formula	symmetry	system	observed	method	remark	result
tetragonal ordered Ca$_{0.5}$Sr$_{0.5}$SnO$_3$	P4/mmm	-	-	LDA	-	calculated band gap 1.47 eV
rhombohedral ordered Li$_{0.5}$Na$_{0.5}$TaO$_3$	R3	-	-	SevenNet-l3i5 (machine-learned potential)	-	volume 11.7 Å³ per atom
RuNi	R-3m	+1% biaxial strain in the (0001) plane	-	LAK	-	density of states within about 0.2 eV of the Fermi level 1.187 states/eV per atom; mean Fermi velocity 4.116 10⁵ m/s; energy relative to the unstrained cell 4.187 meV/atom; mean in-plane stress, positive in tension 5.002 GPa
TiBiSc2O6	R32	-	-	LDA	-	net moment 0.02 μB per atom
orthorhombic Ga$_2$AlP$_2$Sb	Imm2	(001) plane strained biaxially by -0.75%	-	CHGNet 0.3.0 (machine-learned potential)	-	energy relative to the unstrained cell 0.452 meV/atom; mean in-plane stress, positive in tension -0.392 GPa
trigonal Y$_2$InN$_3$	P-3m1	-	-	LDA	-	mean electron mass 0.40 electron masses
trigonal ordered CdSe$_{0.25}$Te$_{0.75}$	P3m1	(0001) plane strained biaxially by -2%	-	bond-order (force field)	-	volume 31.5 Å³ per atom
GaInSb2	P3m1	-	-	PET-MAD-S 1.6 (machine-learned potential)	-	bulk modulus 44 GPa
trigonal Tl$_9$Sb$_2$AsS$_9$	P3m1	-	-	revPBE	doubtful	hole mass (harmonic mean over directions) 0.533 m_e
rhombohedral MnGeCl$_6$	R3	-	-	rev-vdW-DF2	-	net moment 0.62 μB per atom
hexagonal ordered GaSe$_{0.5}$S$_{0.5}$	P-6m2	-	-	PBE+D3(BJ)	-	elastic constant C33 41.25 GPa; elastic constant C44 9.85 GPa; Poisson's ratio (Hill average) 0.245
rhombohedral Ga$_5$N$_4$As	R3m	-	-	GFN1-xTB (tight binding)	without LO-TO splitting	top optical phonon 471 cm⁻¹
Zn2SSe	R3m	at 3 GPa	-	GGA-PBE	without LO-TO splitting	top optical phonon 304 cm⁻¹
tetragonal Pb$_2$NiN$_2$	I4/mmm	at p = 8 GPa	-	vdW-DF2	-	volume 17.9 Å³ per atom
tetragonal RbAgS	P4/nmm	-	-	GGA-PBEsol	-	shear modulus (Hill average) 14.70 GPa; Young's modulus (Hill average) 37.99 GPa; elastic constant C11 59.24 GPa; elastic constant C12 15.24 GPa; elastic constant C13 21.79 GPa
tetragonal Hg$_2$SnSe$_4$	I-4	(001) plane strained biaxially by -3%	-	MACE-MPA-0+D3(BJ) (machine-learned potential)	-	energy relative to the unstrained cell 7.683 meV/atom; mean in-plane stress, positive in tension -1.503 GPa
tetragonal Ba$_2$GaTaO$_6$	P4/mmm	(100) plane strained biaxially by +2.4%	-	MACE-MPA-0 (machine-learned potential)	-	volume 14.3 Å³ per atom
MnPdNi2	P4mm	-	-	GGA-PBE	-	density of states within about 0.2 eV of the Fermi level 1.135 states/eV per atom; spin polarisation near the Fermi level -64.25 %; largest spin moment on one atom 3.683 μB
tetragonal ordered PbSe$_{0.5}$Te$_{0.5}$	P4mm	-	-	r²SCAN	without LO-TO splitting	top optical phonon 106 cm⁻¹
tetragonal ordered Cs$_3$Cd$_{0.5}$Zn$_{0.5}$Br$_5$	I-42m	-	-	PET-OMAD-S (machine-learned potential)	-	elastic constant C44 9.05 GPa; Poisson's ratio (Hill average) 0.264; longitudinal speed of sound in a polycrystal 2.126 km/s; transverse speed of sound in a polycrystal 1.203 km/s; elastic Debye temperature 118.0 K
rhombohedral rhodium(III) oxide	R-3c	(0001) plane strained biaxially by +3%	unstrained Rh2O3 (III, Pbca): band gap 1.2 eV	HSE06	-	calculated smallest direct gap 2.463 eV
cubic PbRuO$_3$	Pm-3m	-	-	GGA-PBE	-	density 9.344 g/cm³; mean distance to the nearest neighbour 2.158 Å; lattice constant a 3.986 Å; mean distance from the Pb site to its 12 nearest neighbours 2.818 Å
tetragonal CoRuAl$_2$	P4/mmm	at p = 6 GPa	-	TPSS	-	calculated band gap 0.00 eV
rhombohedral SnHgSeTe	R3m	-	-	LDA	doubtful: it includes the strain energy of another functional's geometry	energy of formation -0.09 eV per atom
orthorhombic Ga$_2$AlPAs$_2$	Imm2	-	-	GFN1-xTB (tight binding)	-	lowest optical phonon at the zone centre (negative if imaginary) 63.98 cm⁻¹
In3GaSe2S2	P3m1	+3% biaxial strain in the (0001) plane	-	PET-MAD-S 1.6+D3(BJ) (machine-learned potential)	-	volume 27.6 Å³ per atom
WTiMoS$_6$	-	sheet, +1% in-plane uniaxial strain perpendicular to the shortest lattice vector	-	GGA-PBE	-	ionization potential 6.11 eV
tetragonal Au$_4$MnO$_4$	I-42m	-	-	GGA-PBE	-	volume 16.4 Å³ per atom
orthorhombic In$_4$PNSb$_2$	Pmm2	-	-	GGA-PBEsol	-	volume 26.5 Å³ per atom
tetragonal Pt$_3$Zn$_2$Al	P4/mmm	-	-	PET-OMat-S (machine-learned potential)	-	elastic constant C44 66.84 GPa
orthorhombic tantalum pentoxide	Cmmm	-	-	RPBE	doubtful	mean electron mass 0.41 electron masses
tetragonal LaRu$_2$Ge$_2$	I4/mmm	-	-	LDA	-	density of states within about 0.2 eV of the Fermi level 0.462 states/eV per atom